First-principles data

Compound & Case & Method & Remark & Result \\
\hline
neutral Y atom interacting with a neutral Ba atom in vacuum & lowest-energy state found, with respect to the isolated atoms & scalar-relativistic MP2 & not checked against measurements; less sure, as one determinant describes the pair poorly & interatomic potential at 2.2 Å 3.608 eV; interatomic potential at 2.4 Å 1.835 eV \\
monoclinic (P21/c) Hf0.5Zr0.5O2 with Ge on 6.25% of the cation sites & clamped to the polar phase's (111) plane at 0% biaxial strain, in its own lowest orientation, one quasi-random Hf15Zr15Ge2O64 cell & PBEsol & not checked against measurements; the monoclinic phase is strongly distorted & energy above the polar Pca2_1 film 10.6 meV per formula unit \\